DFT results

formula, symmetry, case, functional, remark, result, expt.
Ta4W2Ru3, P-3m1, -, rev-vdW-DF2, -, density of states within about 0.2 eV of the Fermi level 0.934 states/eV per atom, -
CuZnGaSe₃, Cm, -, PBEsol, -, lowest optical phonon at the zone centre (negative if imaginary) 57.26 cm⁻¹; mean lattice thermal conductivity at 300 K 9.358 W/(m K); mean lattice thermal conductivity at 300 K with a single isotope of each element 9.533 W/(m K), -
AlGaTe₃, Cc, "(100) in-plane biaxial strain of +2%, no out-of-plane cell relaxation", HSE12s, -, "computed smallest direct gap 1.365 eV; energy relative to the unstrained cell 4.453 meV/atom; mean in-plane stress, positive in tension 1.032 GPa", -
Ba2CdWO6, I4/m, -, N12-SX, -, volume 14.8 Å³/atom, -
In2AlAs2Sb, Imm2, -, PBEsol, without LO-TO splitting, highest zone-center phonon frequency 326 cm-1, -
dipotassium cyanamide, C2/m, -, PBEsol, -, mean electronic relative permittivity 2.783; long-wavelength refractive index (mean over directions) 1.668, -
CaIn₂S₃O, Cm, -, r²SCAN, -, lowest optical phonon at the zone centre (negative if imaginary) 77.17 cm⁻¹; mean electronic relative permittivity 5.253; long-wavelength refractive index (mean over directions) 2.292, -
10H-carborundum, P3m1, "biaxial ε_∥ = +0.5%, (101̄0) plane", GFN1-xTB (tight binding), -, computed smallest direct gap 2.979 eV, "unstrained SiC (cubic, F-43m): smallest direct gap = 6.0 eV (300 K)"
YPd₂P₂, P4/mmm, -, PBEsol, -, "resistivity times mean free path, ρλ (in the basal plane) 15.00 10⁻¹⁶ Ω m²; resistivity times mean free path, ρλ (along c) 7.145 10⁻¹⁶ Ω m²; Poisson's ratio (Hill average) 0.366; longitudinal speed of sound in a polycrystal 5.138 km/s; transverse speed of sound in a polycrystal 2.360 km/s; elastic Debye temperature 313.1 K", -
NbIrSi, F-43m, -, r²SCAN, -, Poisson's ratio (Hill average) 0.315; longitudinal speed of sound in a polycrystal 5.845 km/s; transverse speed of sound in a polycrystal 3.039 km/s; elastic Debye temperature 391.5 K, -
HfZrRh2As2, R3m, -, r²SCAN, -, volume 18.5 Å³/atom, -
Pd₂Cd₃, P3̄m1, -, PBEsol, -, density of states within about 0.2 eV of the Fermi level 0.380 states/eV per atom, -